* gaseous Ag(allyl), name: (allyl)silver: ωB97X-D3(BJ) shortest Ag-C distance (center to ligand) 2.113 Å, longest Ag-C distance (center to ligand) 3.874 Å